Calculated properties

According to r²SCAN, Nb4Bi4PbBaO18 (Amm2, no. 38) has a theoretical density of 7.85 g/cm3, a decomposition energy (negative if stable) of 11 meV per atom and a cohesive energy (E_coh) of 5.55 eV atom⁻¹. At the r2SCAN+rVV10 level, Sr4Ba3O7 (Immm, no. 71) shows a theoretical density of 5.53 g/cm3, a decomposition energy (negative if stable) of 37 meV per atom and a cohesive energy (E_coh) of 5.36 eV atom⁻¹. According to r²SCAN, BiAsS3 (Pnma) has a theoretical density of 5.11 g/cm3, a decomposition energy (negative if stable) of 51 meV per atom and a cohesive energy (E_coh) of 3.03 eV atom⁻¹. At the GGA-PBEsol level, IrMgO4 (P2/c, no. 13) shows a theoretical density of 7.21 g/cm3, a decomposition energy (negative if stable) of 74 meV per atom and a density of states at the Fermi level of 0.45 per eV per atom. According to r²SCAN, ZnCd2Se3 (Cmc2_1, no. 36) has a theoretical density of 5.47 g/cm3, a decomposition energy (negative if stable) of 11 meV per atom and a cohesive energy (E_coh) of 2.65 eV atom⁻¹. According to r²SCAN, TiLuO3Br (C2/m, no. 12) has a theoretical density of 6.39 g/cm3, a decomposition energy (negative if stable) of 0 meV per atom and a cohesive energy (E_coh) of 6.39 eV atom⁻¹. At the r²SCAN level, MoBa2N3 (P-1, no. 2) shows a theoretical density of 5.83 g/cm3 and a cohesive energy (E_coh) of 5.04 eV atom⁻¹. At the r2SCAN+rVV10 level, ilmenite BiNaO3 (R-3, no. 148) shows a theoretical density of 6.62 g/cm3, a decomposition energy (negative if stable) of -10 meV per atom and a cohesive energy (E_coh) of 3.75 eV atom⁻¹. Experiment gives BiNaO3 (R-3) a density of 6.5 g/cm³ (given as relative density). At the HSE06+D3 level, ScTe7S16 (R-3m) shows a theoretical density of 4.39 g/cm3 and a decomposition energy (negative if stable) of 149 meV per atom. At the r²SCAN level, CsErCdTe3 (Cmcm) shows a theoretical density of 5.81 g/cm3 and a decomposition energy (negative if stable) of -16 meV per atom. Measurements on it find a density of 6.016 g/cm³ (orthorhombic, calculated from X-ray cell). At the r2SCAN+rVV10 level, VCu2KSe4 (Ama2, no. 40) shows a theoretical density of 4.62 g/cm3, a decomposition energy (negative if stable) of -3 meV per atom and a cohesive energy (E_coh) of 3.91 eV atom⁻¹. At the r²SCAN level, Hf3ScN2 (P6_3/mmc, no. 194) shows a theoretical density of 10.84 g/cm3, a decomposition energy (negative if stable) of 159 meV per atom, a cohesive energy (E_coh) of 6.73 eV atom⁻¹ and a density of states at the Fermi level of 0.41 per eV per atom. According to r2SCAN+rVV10, La(HCO2)3 (R3m, no. 160) has a theoretical density of 3.33 g/cm3, a decomposition energy (negative if stable) of 112 meV per atom and a cohesive energy (E_coh) of 5.55 eV atom⁻¹. According to r²SCAN, Hg2MgTe3 (Cc, no. 9) has a theoretical density of 6.41 g/cm3, a decomposition energy (negative if stable) of 13 meV per atom and a cohesive energy (E_coh) of 2.05 eV atom⁻¹. According to B3LYP, Ag8CeLa7O16 (R-3m, no. 166) has a theoretical density of 5.79 g/cm3 and a decomposition energy (negative if stable) of 26 meV per atom. At the r²SCAN level, Y2AuGe (Amm2) shows a theoretical density of 7.82 g/cm3, a decomposition energy (negative if stable) of -10 meV per atom, a cohesive energy (E_coh) of 4.88 eV atom⁻¹ and a density of states at the Fermi level of 0.31 per eV per atom. At the r2SCAN+U level, Al2Mn3Si3O12 (Ia-3d, no. 230) shows a theoretical density of 4.19 g/cm3 and a decomposition energy (negative if stable) of -19 meV per atom. Experiment gives it a density of 4.197 g/cm³ (garnet, X-ray density). According to r2SCAN+rVV10, Pb3O2Br2 (Pnma, no. 62) has a theoretical density of 7.68 g/cm3, a decomposition energy (negative if stable) of -21 meV per atom and a cohesive energy (E_coh) of 3.83 eV atom⁻¹. According to r²SCAN, GaCo9B8 (Cmcm, no. 63) (nonmagnetic calculation) has a theoretical density of 7.73 g/cm3, a cohesive energy (E_coh) of 5.40 eV atom⁻¹ and a density of states at the Fermi level of 0.819 per eV per atom. At the r2SCAN+rVV10 level, Cu3Pt2Lu (R3m, no. 160) shows a theoretical density of 14.30 g/cm3, a decomposition energy (negative if stable) of 39 meV per atom, a cohesive energy (E_coh) of 5.45 eV atom⁻¹ and a density of states at the Fermi level of 0.30 per eV per atom. At the r2SCAN+U level, VGa3O6 (Ia-3, no. 206) shows a theoretical density of 5.86 g/cm3 and a decomposition energy (negative if stable) of 49 meV per atom. According to r²SCAN, Nb2Ta2C3 (R-3m, no. 166) has a theoretical density of 11.20 g/cm3, a decomposition energy (negative if stable) of 19 meV per atom, a cohesive energy (E_coh) of 8.06 eV atom⁻¹ and a density of states at the Fermi level of 0.22 per eV per atom. According to r²SCAN, MgY2Ge2 (Cmmm, no. 65) has a theoretical density of 4.96 g/cm3, a decomposition energy (negative if stable) of 178 meV per atom, a cohesive energy (E_coh) of 4.24 eV atom⁻¹ and a density of states at the Fermi level of 0.33 per eV per atom. According to r²SCAN, GaOsCr4C2 (P-6m2, no. 187) has a theoretical density of 9.27 g/cm3, a decomposition energy (negative if stable) of 39 meV per atom, a cohesive energy (E_coh) of 5.01 eV atom⁻¹ and a density of states at the Fermi level of 0.70 per eV per atom.